First-principles data

TiPt3S6Te2 [P3m1] by PET-OMat-S (machine-learned potential) (remark: doubtful: it includes the strain energy of another functional's geometry) → formation energy -0.18 eV/atom
CrNb [Pm-3m], on the lattice of TiNb by r2SCAN+SOC → net magnetic moment 0.45 μB/atom
Rb2Na2STe [P4mm] by r2SCAN → calculated band gap 2.50 eV
MoTeS4 [P2/m], +3% biaxial strain in the (100) plane by PBEsol+SOC → net magnetic moment 0.32 μB/atom
TiNbGe [P4/nmm] by LDA → density of states within about 0.2 eV of the Fermi level 0.646 states/eV per atom
Pt3IrSi2 [Cm] by PBEsol (remark: doubtful: it relaxed to a cell whose proportions differ from the given one's by over 8%) → resistivity times mean free path, ρλ (mean over directions) 16.23 10⁻¹⁶ Ω m², resistivity times mean free path, ρλ (in the basal plane) 15.98 10⁻¹⁶ Ω m², resistivity times mean free path, ρλ (along c) 16.75 10⁻¹⁶ Ω m², Poisson's ratio (Hill average) 0.331, longitudinal speed of sound in a polycrystal 4.922 km/s, transverse speed of sound in a polycrystal 2.477 km/s
NiPtAl2 [P4/mmm], uniaxial [001] strain of +1.6% by SevenNet-l3i5 (machine-learned potential) (remark: doubtful: it relaxed to a cell whose proportions differ from the given one's by over 8%) → energy relative to the unstrained cell 1.020 meV/atom, uniaxial stress, positive in tension 1.576 GPa
WSn3S6Te2 [P3m1] by r2SCAN+rVV10 (remark: without LO-TO splitting) → highest zone-center phonon frequency 372 cm-1
BeCu2Cl4 [I-42m], under 16 GPa by PBEsol → volume 15.0 Å³/atom
CdSnF6 [P312] by GW (G₀W₀@PBEsol) → calculated band gap 7.23 eV
Cd4Cl3FAt4 [I-42m] by PET-MAD-S 1.6+D3(BJ) (machine-learned potential) → volume 28.2 Å³/atom
YMgAl4 [F-43m] by HISS → volume 19.6 Å³/atom
NbRuMo4 [P3m1] by PET-MAD-S 1.6 (machine-learned potential) (remark: without LO-TO splitting) → highest zone-center phonon frequency 215 cm-1
InGa4Sb5 [Imm2] by r2SCAN (remark: doubtful: the gap is so narrow that the bands may be inverted) → mean electron effective mass 0.02 m_e
Ca3ZnO4 [Cmmm] by HSE06+BSE → refractive index at 589 nm with excitons 2.055
MgGa2SiN4 [I-42m] by PET-OMat-S (machine-learned potential) → volume 11.3 Å³/atom
KRuO3 [P21/m] by optPBE-vdW → volume 14.6 Å³/atom
CaCdSi [P4/nmm] by HISS+SOC → density of states within about 0.4 eV of the Fermi level 0.117 states/eV per atom
Nb4VCrC2N4 [Cm], biaxially strained by -1.5% in the (100) plane by r2SCAN → longest distance from Cr to its first shell of neighbours 2.157 Å, strain normal to the (100) plane 0.964 %
Ta3RuCd2 [P4/mmm] by PBEsol (remark: without LO-TO splitting) → highest zone-center phonon frequency 171 cm-1
Lu2N [P-3m1] by r2SCAN+rVV10 → volume 18.7 Å³/atom
RuRh4Ti5 [P4/mmm] by r2SCAN → density of states within about 0.2 eV of the Fermi level 1.096 states/eV per atom
Sr2BiSbO6 [R-3], under 2 GPa by HSE06 → calculated band gap 3.39 eV
FeCu4S4 [I-42m], uniaxial [001] strain of +3% by HSE06 → calculated band gap 0.00 eV